| compound | symmetry | system | method | remark | surface energy σ [J/m2] |
|---|---|---|---|---|---|
| platinum disulfide(110) surface | Pa-3, No. 205 | 10.3 Å thick | MACE-MPA-0 (machine-learned potential) | - | 0.04 |
| wolframite-type scandium niobate(001) surface | - | 7.6 Å thick | PBEsol | - | 1.39 |
| iron palladium(11-20) surface | R-3m, No. 166 | 8.0 Å thick | EAM (force field) | - | 1.81 |
| chalcopyrite silver aluminum sulfide(110) surface | - | 9.9 Å thick | SevenNet-l3i5+D3(BJ) (machine-learned potential) | - | 0.70 |
| Ni3AuIn2(100) surface | I4mm, No. 107 | 7.8 Å thick | PBE | doubtful: it includes the strain energy of another functional's geometry | 1.02 |
| NbW2 | Fmmm | (100) surface, 8.0 Å film | r2SCAN | doubtful: it includes the strain energy of another functional's geometry | 3.65 |
| CdZn4Se5(100) surface | I-4m2, No. 119 | 8.2 Å thick | MACE-MPA-0 (machine-learned potential) | - | 0.30 |
| InGaAsSb(11-20) surface | R3m, No. 160 | 4.3 Å thick | LDA | - | 0.44 |
| NbWGe2Si2(010) surface | Amm2, No. 38 | 7.0 Å thick | PBE | - | 1.88 |
| GaAl2N3(100) surface | Cmc21, No. 36 | 4.7 Å thick | MACE-MPA-0 (machine-learned potential) | - | 2.18 |
| Sc4InN5(010) surface | Immm, No. 71 | 9.0 Å thick | SevenNet-l3i5 (machine-learned potential) | - | 0.96 |
| TiPd2Zn(110) surface | P4/mmm, No. 123 | 9.1 Å thick | PBEsol | - | 1.38 |